rhombohedral Sc-Mg compound Sc6Mg7 (#166) / DFT-r2SCAN / real part of the dielectric function at 633 nm -5.1 / imaginary permittivity ε″ at 633 nm 11
cubic tantalum iridium antimonide (Ta6IrSb) (#200) / DFT-r2SCAN / real part of the dielectric function at 633 nm 1.4 / imaginary permittivity ε″ at 633 nm 43